* TiPd (space group P4/mmm): MACE-MPA-0 (machine-learned potential) E_f -0.53 eV atom⁻¹
* Pt2PdGe4 (space group R-3m): PBEsol E_f -0.39 eV atom⁻¹